{"compound": "orthorhombic Th2WN3 (thorium tungsten nitride)", "space_group": "Immm, orthorhombic", "method": "r2SCAN", "density [g/cm3]": 12.63, "decomposition energy ΔE_d (compound minus competing phases) [meV/atom]": 145, "E_coh per atom [eV atom⁻¹]": 7.10, "total density of states (TDOS) at E_F [per eV per atom]": 0.34}
{"compound": "orthorhombic Ag2BaPbSe4 (silver barium lead selenide)", "space_group": "I222, orthorhombic", "method": "HSE06", "computed smallest valence-to-conduction band separation at the same k-point [eV]": 0.16}
{"compound": "ilmenite-type ZnTiO3", "method": "HSE06", "computed smallest valence-to-conduction band separation at the same k-point [eV]": 4.79, "observed": "band gap = 3.1 eV"}
{"compound": "monoclinic Ba2Mn3O8 (barium manganese oxide)", "space_group": "C2/m, monoclinic", "method": "r2SCAN", "average volume per atom [Å³/atom]": 13.5}
{"compound": "trigonal LiTlSe2 (lithium thallium selenide)", "space_group": "P-3m1, trigonal", "method": "r2SCAN+rVV10", "computed bandgap energy [eV]": 0.40}
{"compound": "triclinic PbCuF8 (lead copper fluoride)", "space_group": "P-1, triclinic", "method": "PBE", "density [g/cm3]": 4.24, "decomposition energy ΔE_d (compound minus competing phases) [meV/atom]": 47, "E_coh per atom [eV atom⁻¹]": 2.97}
{"compound": "tetragonal intermetallic HfTi2Mo2", "space_group": "I4/mmm, tetragonal", "method": "PBE", "density [g/cm3]": 8.93, "E_coh per atom [eV atom⁻¹]": 5.95, "total density of states (TDOS) at E_F [per eV per atom]": 1.50}
{"compound": "monoclinic Ni4SiSe2", "space_group": "P2_1/m, monoclinic", "method": "r2SCAN+rVV10", "remark": "the magnetic order is undecided", "total magnetic moment per atom [μB per atom]": 0.01}